Calculated properties

DFT-PBEsol predicts that Mn5AlSi4 (space group P4/mmm) (remark: doubtful: it relaxed to a cell whose proportions differ from the given one's by over 8%) has a formation energy of -0.4 eV per atom.

DFT-HSE06 predicts that LiBSe₂ (space group I4̄2d) has a mean electron effective mass of 0.39 electron masses.

DFT-PBEsol gives Ni₄PtRh₅ (space group P3m1) (-3.6% uniaxial strain along [0001], other dimensions held) (remark: doubtful) a mean distance to the nearest neighbour of 2.467 Å, a shortest distance from Pt to its first shell of neighbours of 2.644 Å and a longest distance from Pt to its first shell of neighbours of 2.714 Å.

DFT-HSE06 gives VSi (space group P2₁3) a density of states within about 0.2 eV of the Fermi level of 0.313 states/eV per atom, a shear modulus (Hill average) of 65.89 GPa, a Young's modulus (Hill average) of 178.2 GPa, an elastic constant C11 of 280.1 GPa, an elastic constant C12 of 162.3 GPa and an elastic constant C44 of 71.05 GPa.

DFT-PBEsol predicts that Co6AgCu (space group C2/m) has a lattice constant a of 7.995 Å, a lattice constant b of 3.540 Å, a lattice constant c of 7.155 Å, a density of 9.614 g/cm³, a mean distance to the nearest neighbour of 2.447 Å and a β of the conventional cell of 116.4 °.

DFT-r2SCAN predicts that wurtzite aluminum nitride has a mean electron effective mass of 0.31 electron masses.

DFT-r2SCAN gives Zn₂SnPb₂Se₅ (space group I4mm) a formation energy of -0.5 eV per atom.

MACE-MPA-0+D3(BJ) (machine-learned potential) predicts that BaCaTi2O6 (space group Pmm2) (on the lattice of BaSrTi2O6) has a lowest optical phonon at the zone centre (negative if imaginary) of -63.22 cm⁻¹.

MACE-MPA-0 (machine-learned potential) gives Nb3Ru5Ni4 (space group Pmmm) (remark: without LO-TO splitting) a highest zone-center phonon frequency of 216 cm⁻¹.

DFT-HSE06 gives Ta2TiGe (space group Cmcm) a density of states within about 0.2 eV of the Fermi level of 0.505 states/eV per atom.

DFT-r2SCAN gives ZnCd₂PbSe₄ (space group P1) (remark: doubtful) a mean electron effective mass of 0.30 electron masses.

DFT-r2SCAN gives Rb4NaAgLi2Te4 (space group I-42m) an elastic constant C33 of 29.96 GPa, an elastic constant C44 of 8.19 GPa, a Poisson's ratio (Hill average) of 0.282, a longitudinal speed of sound in a polycrystal of 2.882 km/s, a transverse speed of sound in a polycrystal of 1.589 km/s and an elastic Debye temperature of 162.6 K.

DFT-PBEsol gives TiMo3 (space group R-3m) (+3% biaxial strain in the (11-20) plane) a density of states within about 0.2 eV of the Fermi level of 0.813 states/eV per atom, a mean Fermi velocity of 5.226 10⁵ m/s, an energy relative to the unstrained cell of 26.59 meV/atom and a mean in-plane stress, positive in tension of 9.064 GPa.

DFT-PBEsol predicts that AuAgPd2In2 (space group P3m1) (+3% biaxial strain in the (0001) plane, other dimensions held) (remark: doubtful) has an energy relative to the unstrained cell of 29.19 meV/atom.

SevenNet-l3i5 (machine-learned potential) gives AlLiF6 (space group Fm-3m) a shear modulus (Hill average) of 12.00 GPa, a Young's modulus (Hill average) of 32.62 GPa, a Poisson's ratio (Hill average) of 0.359, a longitudinal speed of sound in a polycrystal of 5.030 km/s, a transverse speed of sound in a polycrystal of 2.359 km/s and an elastic Debye temperature of 326.2 K.

DFT-r2SCAN predicts that Ru₃IrGe₄ (space group R3) has a density of states within about 0.2 eV of the Fermi level of 0.650 states/eV per atom.

rev-vdW-DF2 predicts that Sn₂ZrHf₂Se₁₀ (space group P3̄m1) (+1% biaxial strain in the (0001) plane) has an energy relative to the unstrained cell of 1.913 meV/atom and a mean in-plane stress, positive in tension of 1.222 GPa.

DFT-r2SCAN predicts that Rh5Al3 (space group Cmmm) has a longest distance from Rh to its first shell of neighbours of 3.187 Å.

PET-OMat-S+D3(BJ) (machine-learned potential) predicts that In₂SSeTe (space group Pm) has a shear modulus (Hill average) of 15.49 GPa, a Young's modulus (Hill average) of 40.71 GPa, a Poisson's ratio (Hill average) of 0.314, a longitudinal speed of sound in a polycrystal of 3.224 km/s, a transverse speed of sound in a polycrystal of 1.678 km/s and an elastic Debye temperature of 183.5 K.

AM05 gives Ni₄Au₃ (space group C2/m) (no spin) a density of states within about 0.4 eV of the Fermi level of 1.988 states/eV per atom.

DFT-r2SCAN gives Ga₆C₃N₂ (space group R3̄m) a volume of 12 Å³ per atom.

MS-PBEl gives Co₄SrP₃ (space group P4/mmm) (on the lattice of SrRh4P3) a density of states within about 0.2 eV of the Fermi level of 0.560 states/eV per atom.

DFT-r2SCAN predicts that Pb₃Mg₂S₃Se₂ (space group R3̄m) has an onset of strong absorption (10 per μm) of 2.595 eV, a reflectance at 589 nm of 33.84 %, a refractive index at 589 nm of 3.780, an extinction coefficient at 589 nm of 0.065, a refractive index at 193 nm of 1.259 and an extinction coefficient at 193 nm of 1.612.

r²SCAN+rVV10 gives Pb₅GeO₈ (space group P1̄) (remark: doubtful) a mean electron effective mass of 1.36 electron masses.